Computed values

barium silver selenide (BaAg4Se3) (space group Cmcm, No. 63) by HSE → calculated minimum vertical gap between the valence and conduction bands 0.81 eV, calculated band gap with SOC 0.79 eV
silver indium aluminum selenide (AgInAl4Se8) (space group C2, No. 5) by r²SCAN+rVV10 → calculated minimum vertical gap between the valence and conduction bands 1.22 eV
C10H16N2O3S4 (space group C2/c, No. 15) by HSE → calculated minimum vertical gap between the valence and conduction bands 3.79 eV, calculated band gap with SOC 3.79 eV
InCdSbS (space group R3m, No. 160) by HSE → calculated minimum vertical gap between the valence and conduction bands 0.28 eV, calculated band gap with SOC 0.00 eV
C12H12Cl6Cu2Zr (space group P21/m, No. 11) by HSE → calculated minimum vertical gap between the valence and conduction bands 3.14 eV, calculated band gap with SOC 3.09 eV
potassium yttrium titanium selenide (K3Y3TiSe8) (space group R-3m, No. 166) by HSE → calculated minimum vertical gap between the valence and conduction bands 1.78 eV, calculated band gap with SOC 1.63 eV, calculated direct band gap with SOC 1.63 eV
MnLi2GeCl6 (space group R3, No. 146) by r²SCAN+U → calculated minimum vertical gap between the valence and conduction bands 3.91 eV
A-type Lu2O3 (space group P-3m1, No. 164) by HSE → calculated minimum vertical gap between the valence and conduction bands 5.53 eV, calculated band gap with SOC 5.46 eV [experiment: Lu2O3 (cubic, Ia-3): band gap = 5.8 eV]
C2H6N8O3 (space group P-1) by HSE → calculated minimum vertical gap between the valence and conduction bands 3.02 eV, calculated band gap with SOC 2.96 eV
(NH4)(N3O4) (space group P21/c) by HSE → calculated minimum vertical gap between the valence and conduction bands 4.25 eV, calculated band gap with SOC 4.25 eV
C16H8N6 (space group P21/c, No. 14) by HSE → calculated minimum vertical gap between the valence and conduction bands 3.02 eV, calculated band gap with SOC 3.02 eV
rubidium lithium ruthenium chloride (RbLiRuCl6) (space group P312, No. 149) by HSE → calculated minimum vertical gap between the valence and conduction bands 1.77 eV
C3H3N7O3 (space group P-1, No. 2) by HSE → calculated minimum vertical gap between the valence and conduction bands 4.28 eV, calculated band gap with SOC 4.25 eV
TlKCO3 (space group C2/c, No. 15) by HSE → calculated minimum vertical gap between the valence and conduction bands 4.66 eV, calculated band gap with SOC 4.33 eV, calculated direct band gap with SOC 4.47 eV
SnK2Sb2Se6 (space group P-3, No. 147) by r²SCAN+rVV10 → calculated minimum vertical gap between the valence and conduction bands 1.27 eV, calculated band gap with SOC 0.87 eV
Fr3Cl2F (space group P-3m1, No. 164) by HSE → calculated minimum vertical gap between the valence and conduction bands 5.78 eV, calculated band gap with SOC 5.49 eV, calculated direct band gap with SOC 5.66 eV